Simulation summary

DFT-PBE run on tin selenide, two-dimensional crystal, -2% equibiaxial in-plane strain finished: electron effective mass m* = 0.11 m_0